Calculated properties

[r2SCAN+rVV10] amorphous tin silicon oxide (Sn0.7Si0.3O2) (remark: a learned potential made the glass; this method failed its lab check; its conductivities tend to be low): Allen–Feldman (AF) thermal conductivity at T = 300 K = 0.660 W m⁻¹ K⁻¹, thermal diffusivity D at T = 300 K = 0.293 mm²/s